Computed values

According to r²SCAN, Mg3CdTe4 (#215) has a G_H of 13.80 GPa, a VRH Young's modulus of 36.96 GPa, a single-crystal elastic constant C11 of 49.45 GPa, a single-crystal elastic constant C12 of 32.87 GPa and a single-crystal elastic constant C44 of 19.41 GPa.
When unstrained LaIrGe (tI12 (LaPtSi), I41md) is measured, the band gap is 0 eV (a metal, no gap). According to r²SCAN, LaIrGe (#109) (uniaxial [001] strain of -0.8%) has a calculated band-gap energy of 0.00 eV.
According to GFN1-xTB (tight binding), Ge3Si (#156) (-0.75% equibiaxial strain in (0001)) has a ΔE vs. the undeformed cell of 1.375 meV atom⁻¹ and a ⟨σ_∥⟩ (tension positive) of -1.226 GPa.
According to GGA-PBE, AgBiO2 (P4mm) (remark: doubtful: the cell is unstable against strain in DFT) has a single-crystal elastic constant C11 of 46.57 GPa, a single-crystal elastic constant C12 of 113.6 GPa, a single-crystal elastic constant C13 of 24.38 GPa, a single-crystal elastic constant C33 of 30.01 GPa and a single-crystal elastic constant C44 of 3.35 GPa.
At the r²SCAN level, RhCu (#65) shows a maximum first-shell bond length around copper of 2.687 Å.
At the GGA-PBE level, WSe3 (#221) shows a V/N of 30.2 A^3/atom.
According to GGA-PBEsol, SnMoTe4 (P2/m) has a V/N of 27.7 A^3/atom.
At the GGA-PBEsol level, LaB3O6 (#5) shows an electron band mass of 1.64 m0.
According to PET-OMAD-S (machine-learned potential), HfZr (#187) (ε_biax = -4.5% in the (0001) plane, all other strains zero) has a lowest zone-centre optic mode frequency (negative when imaginary) of 37.38 cm^-1.
At the vdW-DF2 level, PtSbS3 (#12) shows a V/N of 24.1 A^3/atom.
According to GGA-PBEsol, CoNi2Fe3 (#156) has a V/N of 10.9 A^3/atom.
At the r²SCAN level, NaGaSeTe (P4mm) (remark: doubtful: it includes the strain energy of another functional's geometry) shows a formation energy of -0.38 eV/atom.
According to DFT-LDA, MgZnGe2O6 (#146) has an electron band mass of 0.28 m0.
According to DFT-LDA, Na3AgO (#221) has a bulk modulus of 37 GPa.
At the vdW-DF-C09 level, AlGaMgO4 (#160) shows a calculated direct band gap of 2.813 eV.
At the GFN1-xTB (tight binding) level, SnSi9 (#160) (remark: doubtful: the gap is so narrow that the bands may be crossed or inverted) shows a calculated band-gap energy of 0.12 eV.